Simulation summary

With RPBE-D3//r²SCAN+rVV10, we obtain for CF adsorbed on Si(100)-(2×1), with one H on each dimer atom (coverage 0.85 per nm², reacted: its C on 2 Si, inserted into a surface bond, and in the surface 1 Si-Si bond opened) (remark: not checked against measurements) a reactive adsorption energy E_ads vs. gas-phase adsorbate (more negative = stronger binding) of -3.20 eV.